Simulation summary

According to RPBE, N at a vacancy of Pd near Pd on Al's site in Pd2Al3 (P-3m1) (replacing one 2d Al atom) (remark: not checked against measurements) has a formation energy relative to that of interstitial N next to a vacancy of Al, vacancy on the 2d Al site, in a hole beside the vacant site of -0.59 eV.
At the r²SCAN+rVV10 level, the band of the bend of OH bonded to Hf and Si (one mode per cell) at the reacting site after the step O-HfCl3* + Me2NNH2 → O-HfCl2(NHNMe2)* + HCl (earlier: HfCl4 binds at O-H and loses Cl as HCl) on OH-terminated α-cristobalite SiO2(101) with 4.9 single Si-OH groups per nm² (1.6 nm² cell) (remark: such values missed their lab check in r2SCAN+rVV10; the product may have lower forms) shows a harmonic wavenumber of 1034 cm-1.
According to HSE06 on r²SCAN geometries, Au on Ga's site at the Ga core of the perfect 60° dislocation in GaAs (F-43m) (Burgers vector 1/2⟨110⟩, line along ⟨110⟩, glide plane (111), core structure: glide set, with a 5/7 ring and a single period, one defect per 16.0 Å of line) (remark: the same calculation in r2SCAN missed its lab check in Si; includes the potential of a charged line, which depends on the cell) has a binding energy to the dislocation (positive if they attract, Fermi level at mid-gap, charge -2 at the core and -1 in the bulk) of 1.58 eV and a binding energy to the dislocation (positive if they attract, charge -2) of 1.60 eV.
At the DFT (r2SCAN) level, F at the Σ7 (0001) twist GB in hcp Ru (one solute atom per 1.33 nm²) (remark: not checked against measurements) shows a free-surface segregation energy from a substitutional site in bulk Ru (negative if bound) (solute at its most stable site on either fracture surface) of -5.04 eV.